Li₂La₂Sb₂S in No. 139 by r²SCAN+rVV10 → states at Fermi level with spin-orbit coupling 0.01 per eV per atom
Mg₃Bi in No. 194 by DFT-r2SCAN → states at Fermi level with spin-orbit coupling 0.39 per eV per atom